amorphous Co20Si80, melt-quenched, atoms at rest | LDA + Kubo-Greenwood on PBEsol geometries (remark: the same calculation in r2SCAN missed its lab check on glasses; such Si-rich glasses come out far too low; not fully relaxed; a learned potential made the glass) | residual resistivity 196 μΩ cm
Ir (Fm-3m), O atoms randomly occupying interstitial sites, 12.0 defects per 100 lattice sites, static lattice, directionally averaged | PBEsol + Kubo-Greenwood (remark: not checked against measurements) | residual resistivity 59.5 μΩ cm | residual resistivity per defect concentration 5.0 μΩ cm per % of sites
ZrSi₂ (Cmcm), vacancies created by randomly removing Si atoms, mean over directions with stationary atoms, defect-to-lattice-site ratio 2.9:100, or 4% of the silicon positions | PBEsol + Kubo-Greenwood (remark: not checked against measurements) | residual resistivity 142 μΩ cm | residual resistivity per defect concentration 48 μΩ cm per % of sites
amorphous CoSi₂ (a-CoSi₂), quenched from the melt, no thermal motion | LDA + Kubo-Greenwood on PBEsol geometries (remark: the same calculation in r2SCAN missed its lab check on glasses; the true value may be far higher, owing to localization; such Si-rich glasses come out far too low; not fully relaxed; a learned potential made the glass) | residual resistivity 283 μΩ cm
AlZr (Cmcm), vacancies created by randomly removing Al atoms, mean over directions with stationary atoms, defect-to-lattice-site ratio 6.2:100, or 12% of the aluminum positions | LDA + Kubo-Greenwood on PBEsol geometries (remark: not checked against measurements; run without spin, though such a defect may be magnetic) | residual resistivity 124 μΩ cm | residual resistivity per defect concentration 20 μΩ cm per % of sites
ReAl₆ (Cmcm), atomic site-swapping disorder, chemical long-range order 0.00 on a scale from 0 for random to 1 for ordered, stationary atoms, mean over directions | LDA + Kubo-Greenwood on PBEsol geometries (remark: not checked against measurements; the perfect host distorts too; the lattice partly rebuilt itself on relaxing; a cell changed shape, which a film might not allow; not fully relaxed) | residual resistivity 139 μΩ cm
AlOs (Pm-3m), atomic site-swapping disorder, chemical long-range order 0.75 on a scale from 0 for random to 1 for ordered, stationary atoms, mean over directions | r2SCAN + Kubo-Greenwood on PBEsol geometries (remark: not checked against measurements; run without spin, though such a defect may be magnetic; spin-orbit coupling, which is left out, would probably raise it) | residual resistivity 154 μΩ cm
Mo₂N (I4₁/amd), Si randomly substituted for Mo, mean over directions with stationary atoms, defect-to-lattice-site ratio 6.2:100, or 9% of the molybdenum positions | LDA + Kubo-Greenwood on PBEsol geometries (remark: not checked against measurements; the perfect host distorts too; even the perfect host changes shape in PBEsol, so it may not keep this structure; a cell changed shape, which a film might not allow) | residual resistivity 107 μΩ cm | residual resistivity per defect concentration 17 μΩ cm per % of sites
TiSi₂ (Cmcm), atomic site-swapping disorder, chemical long-range order 0.50 on a scale from 0 for random to 1 for ordered, stationary atoms, mean over directions | r2SCAN + Kubo-Greenwood on PBEsol geometries (remark: not checked against measurements; the lattice partly rebuilt itself on relaxing; a cell changed shape, which a film might not allow) | residual resistivity 156 μΩ cm
amorphous Ta48Si12N40, melt-quenched, atoms at rest | r2SCAN + Kubo-Greenwood on PBEsol geometries (remark: this method missed its lab check on glasses; a learned potential made the glass) | residual resistivity 279 μΩ cm
amorphous Al5Mo, melt-quenched, atoms at rest | PBEsol + Kubo-Greenwood (remark: the same calculation in r2SCAN missed its lab check on glasses; a learned potential made the glass) | residual resistivity 208 μΩ cm
NiAl (Pm-3m), randomly placed interstitial C atoms, 11.8 per 100 lattice sites, begun on the site that a DFT search chose, atoms at rest, averaged over directions | PBEsol + Kubo-Greenwood (remark: not checked against measurements; the interstitials may not be on their most stable site; another site could change it twofold or more; many interstitials left their starting site; the lattice partly rebuilt itself on relaxing; a cell changed shape, which a film might not allow; not fully relaxed) | residual resistivity 135 μΩ cm | residual resistivity per defect concentration 11 μΩ cm per % of sites